First-principles data

Task: estimate the RPBE result for a (001) slab of Ni3 Ta2 in P4/nmm (slab: large).
Answer: H adsorption energy (RPBE) -0.429 eV

Q: What does RPBE give for Co2 Pd1 S4 in Fd-3m (remark: −0.28 eV on another face)?
A: The H adsorption energy (RPBE) is 0.04 eV.

Task: estimate the RPBE result for a (001) slab of Pd2 Te1 in Pnma.
Answer: H adsorption energy (RPBE) 0.14 eV, E_ads of CO (RPBE) -0.649 eV and ΔE_H* − ΔE_CO* from RPBE 0.78 eV

Task: estimate the RPBE result for a (001) slab of Cu2 S2 Se1 Sn1 in Cc (remark: relaxed again to a volume 9% larger than its try's).
Answer: H adsorption energy (RPBE) -0.23 eV

Task: estimate the RPBE result for a (011) slab of sodium orthotitanate in P-1 (remark: relaxed again to a volume 10% larger than its try's).
Answer: H adsorption energy (RPBE) 0.73 eV, E_ads of H2O (RPBE) -0.92 eV and ΔE_H* − ΔE_H2O* from RPBE 1.65 eV

Task: estimate the RPBE result for a (110) slab of chalcopyrite copper indium telluride.
Answer: H adsorption energy (RPBE) 0.66 eV, E_ads of OOH (RPBE) 3.959 eV and ΔE_H* − ΔE_OOH* from RPBE -3.30 eV

Task: estimate the RPBE result for a (001) slab of Cu3 S4 V1 in I-42m.
Answer: H adsorption energy (RPBE) 0.77 eV

Q: What does RPBE give for a (110) slab of Al1 Nb2 in P42/mnm?
A: The H adsorption energy (RPBE) is -0.94 eV, the E_ads of OH (RPBE) is -1.787 eV and the ΔE_H* − ΔE_OH* from RPBE is 0.85 eV.